DFT results

| compound | space group | method | remark | result |
|---|---|---|---|---|
| Mg2MoO5 | Cmcm | r2SCAN+D3(BJ)-ATM | - | directionally averaged hole effective mass (harmonic mean) 1.749 m0 |
| MgZn$_2$F$_6$ | P$\bar{3}$1m, #162 | r2SCAN+D4 | - | directionally averaged hole effective mass (harmonic mean) 2.224 m0 |
| MgAl$_2$Se$_4$ | P$\bar{4}$2m, #111 | LDA | doubtful | directionally averaged hole effective mass (harmonic mean) 0.804 m0 |
| NaLi2BiBr6 | R-3 | MS1 | - | directionally averaged hole effective mass (harmonic mean) 2.766 m0 |
| Cs2SrCd2S4 | C2/m | LDA | - | directionally averaged hole effective mass (harmonic mean) 0.853 m0 |
| LaSbS2F2 | Pmn21 | r2SCAN+D3(BJ) | - | directionally averaged hole effective mass (harmonic mean) 1.259 m0 |
| BaSr$_3$O$_3$ | R3m, #160 | r2SCAN | - | directionally averaged hole effective mass (harmonic mean) 1.258 m0; highest zone-center phonon frequency of the computed cell 353.3 cm⁻¹; Ba$_4$O$_3$–Sr$_4$O$_3$ mixing energy (P$\bar{4}$3m endmembers as reference) 7.519 meV atom⁻¹ |
| Cd$_4$ZnS$_3$Se$_2$ | R3m, #160 | PBEsol | - | directionally averaged hole effective mass (harmonic mean) 0.289 m0; Voigt–Reuss–Hill shear modulus 18.48 GPa; polycrystalline Young's modulus (Hill) 50.24 GPa; stiffness matrix element C11 88.78 GPa; stiffness matrix element C12 45.95 GPa |
| Zr$_2$CN$_4$ | P$\bar{3}$m1, #164 | HLE17 | - | directionally averaged hole effective mass (harmonic mean) 3.195 m0 |
| Cd$_3$Mg$_2$S$_4$Te | R3m, #160 | PBEsol | - | directionally averaged hole effective mass (harmonic mean) 0.415 m0; Voigt–Reuss–Hill shear modulus 16.42 GPa; polycrystalline Young's modulus (Hill) 44.72 GPa; stiffness matrix element C11 81.89 GPa; stiffness matrix element C12 42.31 GPa |
| RbKMgH$_4$ | I4mm, #107 | r2SCAN | doubtful | directionally averaged hole effective mass (harmonic mean) 1.560 m0 |
| LuAuO$_2$ | P6$_3$/mmc, #194 | mBEEF | - | directionally averaged hole effective mass (harmonic mean) 0.717 m0 |
| Al2SnO5 | Cmcm | r2SCAN | doubtful | directionally averaged hole effective mass (harmonic mean) 1.569 m0 |
| Ba2AuO2Br | R-3m | PBEsol | doubtful | directionally averaged hole effective mass (harmonic mean) 3.942 m0 |
| Sc$_2$AlN$_3$ | P2$_1$/m, #11 | AK13 | - | directionally averaged hole effective mass (harmonic mean) 0.476 m0 |
| LaIn$_2$SbTe$_6$ | Pm, #6 | SCAN+rVV10 | doubtful | directionally averaged hole effective mass (harmonic mean) 0.505 m0 |
| CsTiO$_6$Cl | P312, #149 | LDA | doubtful | directionally averaged hole effective mass (harmonic mean) 2.864 m0 |
| CsAgI$_2$ | P4/nmm, #129 | PBEsol | - | directionally averaged hole effective mass (harmonic mean) 0.590 m0; stiffness matrix element C11 20.41 GPa; stiffness matrix element C12 20.92 GPa; stiffness matrix element C13 6.75 GPa; stiffness matrix element C33 27.39 GPa |
| La$_2$SSeH$_2$ | P$\bar{3}$m1, #164 | vdW-DF3-opt2 | - | directionally averaged hole effective mass (harmonic mean) 0.889 m0; Voigt–Reuss–Hill shear modulus 54.56 GPa; polycrystalline Young's modulus (Hill) 133.2 GPa; stiffness matrix element C11 160.2 GPa; stiffness matrix element C12 44.46 GPa |
| AlB$_4$P$_4$Sb | I$\bar{4}$, #82 | HLE17 | - | directionally averaged hole effective mass (harmonic mean) 0.427 m0 |
| BeZnS$_2$ | I$\bar{4}$2d, #122 | r2SCAN-L | - | directionally averaged hole effective mass (harmonic mean) 0.680 m0 |
| Cs2NaTaSe4 | I-42m | PBEsol | - | directionally averaged hole effective mass (harmonic mean) 1.154 m0; Voigt–Reuss–Hill shear modulus 5.02 GPa; polycrystalline Young's modulus (Hill) 13.64 GPa; stiffness matrix element C11 38.75 GPa; stiffness matrix element C12 5.90 GPa |
| Ca$_2$La$_2$O$_2$S$_3$ | C2/m, #12 | vdW-DF | - | directionally averaged hole effective mass (harmonic mean) 1.069 m0 |
| SrZnP | C2/m, #12 | PBEsol | doubtful | directionally averaged hole effective mass (harmonic mean) 0.594 m0 |
| CaLu$_2$O$_4$ | Cmcm, #63 | PBEsol | - | directionally averaged hole effective mass (harmonic mean) 1.302 m0; Voigt–Reuss–Hill shear modulus 66.70 GPa; polycrystalline Young's modulus (Hill) 172.6 GPa; ν$_{VRH}$ 0.293; longitudinal sound speed in the polycrystalline material 5.276 km/s |
| KTlI2 | R3m | PBEsol | - | directionally averaged hole effective mass (harmonic mean) 1.200 m0; Voigt–Reuss–Hill shear modulus 5.75 GPa; polycrystalline Young's modulus (Hill) 15.23 GPa; stiffness matrix element C11 18.62 GPa; stiffness matrix element C12 10.48 GPa |
| MgHg$_2$ZnTe$_4$ | Pmm2, #25 | r2SCAN+D3(BJ) | - | directionally averaged hole effective mass (harmonic mean) 0.166 m0 |
| Li3Lu2ScS6 | P-31m | PBEsol | - | directionally averaged hole effective mass (harmonic mean) 0.470 m0; Voigt–Reuss–Hill shear modulus 34.86 GPa; polycrystalline Young's modulus (Hill) 85.66 GPa; stiffness matrix element C11 130.6 GPa; stiffness matrix element C12 36.46 GPa |
| FrLi$_3$S$_2$ | P$\bar{3}$m1, #164 | SCAN+rVV10 | - | directionally averaged hole effective mass (harmonic mean) 2.554 m0 |
| Cs$_2$SCl$_4$IBr | I4mm, #107 | SOGGA | - | directionally averaged hole effective mass (harmonic mean) 1.266 m0 |
| AgCuGa$_2$TeS$_3$ | Cm, #8 | HSE06 | doubtful | directionally averaged hole effective mass (harmonic mean) 0.423 m0 |
| ScInN2 | Pmmn | BLYP | - | directionally averaged hole effective mass (harmonic mean) 0.599 m0 |